* As₆BGa₅ (Pmm2), neutral V_Ga (site 3 of 3), 24-atom supercell, elemental reference states: PET-MAD-S 1.6 (machine-learned potential) defect formation energy 3.4 eV